Computed values

formula & symmetry & case & functional & remark & ionisation energy [eV] & expt. \\
\hline
monoclinic ordered Sn$_{0.5}$Ge$_{0.5}$S & P2$_1$/m & nanosheet, 2L & HSE06@PBE & - & 4.92 & - \\
(110) chalcopyrite As$_2$BeSi surface & I$\bar{4}$2d & d$_{slab}$ = 7.5 Å & WC & - & 5.25 & - \\
(001) tetragonal scheelite BiO$_4$V surface & I4$_1$/a & d$_{slab}$ = 11.6 Å & DFT-PBEsol & - & 7.18 & - \\
hexagonal PbTe$_2$Zn & P6$_3$mc & nanosheet, 3L & DFT (LDA) & doubtful & 4.81 & - \\
(001) clinopyroxene GeMgO$_3$ surface & - & d$_{slab}$ = 7.6 Å & HSE06@PBE & - & 7.94 & - \\
(100) o-HfO$_2$ surface & Pca2$_1$ & d$_{slab}$ = 10.5 Å & PW91 & - & 6.88 & - \\
(110) B1 BaSe surface & - & d$_{slab}$ = 4.7 Å & DFT-PBE & - & 4.26 & BaSe (cubic, Fm-3m): ionisation energy = 4.7 eV (298 K, photoelectric threshold) \\
monoclinic ordered W$_{0.5}$Mo$_{0.5}$Se$_{1.5}$Te$_{0.5}$ & P2/m & nanosheet, 2L & DFT (LDA) & - & 5.47 & - \\
(010) orthorhombic Al$_2$AsGaP$_2$ surface & Imm2 & d$_{slab}$ = 17.8 Å & PBE+D3(BJ) & - & 5.19 & - \\
Sb2Te3 & Pnma & sheet, 1 layer & HSEsol & - & 5.20 & - \\
tetragonal CuInTe$_2$ & P$\bar{4}$m2 & nanosheet, 1L & PBEsol+D3(BJ) & - & 4.48 & - \\
(11$\bar{2}$0) rhombohedral ClCuLaN surface & R3m & d$_{slab}$ = 8.0 Å & PW91 & - & 3.44 & - \\